Simulation summary

| formula | space group | case | theory | remark | result |
|---|---|---|---|---|---|
| rhombohedral MgPd4O8 | R-3m | +2.4% shear, axes [11-20] and [1-100] | PET-OMat-S (machine-learned potential) | - | strain energy E_s 6.895 meV per atom; shear stress component -2.006 GPa |
| Ti3AuIn2 | P4/mmm | +1.5% biaxial strain in the (001) plane | PET-OMat-S (machine-learned potential) | - | strain energy E_s 3.440 meV per atom; mean in-plane stress (negative in compression) 1.795 GPa |
| rhombohedral ordered Sn0.1875Ge0.75Si0.0625 | R3m | +0.8% (0001) biaxial strain | DFT-r2SCAN | - | strain energy E_s 1.448 meV per atom; mean in-plane stress (negative in compression) 1.135 GPa |
| hexagonal In5C3N | P6_3mc | -0.75% (10-10) biaxial strain | DFT-r2SCAN | - | strain energy E_s 1.123 meV per atom; mean in-plane stress (negative in compression) -1.388 GPa |
| M'-type yttrium tantalate | - | +3.6% shear, axes [100] and [010] | MACE-MPA-0+D3(BJ) (machine-learned potential) | - | strain energy E_s 3.226 meV per atom; shear stress component 2.320 GPa |
| hexagonal K4Na2SbBi | P-6m2 | -3.6% [1-100] uniaxial strain | revTPSS | - | strain energy E_s 4.121 meV per atom; uniaxial stress (tension positive) -1.006 GPa |
| InSb | Cmcm | +3% shear strain between [010] and [100] | DFT-PBEsol | doubtful | strain energy E_s 2.280 meV per atom |
| Mg5PdIn2 | I4/mmm | -0.5% biaxial strain in the (001) plane | CHGNet 0.3.0 (machine-learned potential) | - | strain energy E_s 0.057 meV per atom; mean in-plane stress (negative in compression) -0.091 GPa |
| trigonal Ga3AlSe3S | P3m1 | -1.5% (0001) biaxial strain | PET-MAD-S 1.6+D3(BJ) (machine-learned potential) | - | strain energy E_s 4.022 meV per atom; mean in-plane stress (negative in compression) -2.072 GPa |
| BaLaMn2S5 | P4/mmm | -1.5% biaxial strain in the (001) plane | DFT-PBEsol | doubtful | strain energy E_s 5.285 meV per atom |
| GaAl3N2As2 | Cm | -0.5% biaxial strain in the (010) plane | DFT-r2SCAN | - | strain energy E_s 0.529 meV per atom; mean in-plane stress (negative in compression) -1.047 GPa |
| NiCo2S4 | Fd-3m | -3% biaxial strain in the (001) plane | PET-MAD-S 1.6 (machine-learned potential) | - | strain energy E_s 19.58 meV per atom; mean in-plane stress (negative in compression) -7.623 GPa |
| trigonal NaLiSc2S4 | P3m1 | -1.5% (0001) biaxial strain | PET-OMAD-S (machine-learned potential) | - | strain energy E_s 3.774 meV per atom; mean in-plane stress (negative in compression) -2.188 GPa |
| orthorhombic YScInN3 | Imm2 | +1.5% [001] uniaxial strain | MS2 | - | strain energy E_s 2.421 meV per atom; uniaxial stress (tension positive) 4.340 GPa |
| Cr2NiAu | P4/mmm | +2.4% uniaxial strain along [110], other dimensions held | PET-OMat-S (machine-learned potential) | - | strain energy E_s 8.246 meV per atom; uniaxial stress (tension positive) 7.973 GPa |
| monoclinic MnAlB | C2/m | +3.6% (001) biaxial strain | DFT-r2SCAN | - | strain energy E_s 28.33 meV per atom; mean in-plane stress (negative in compression) 11.48 GPa |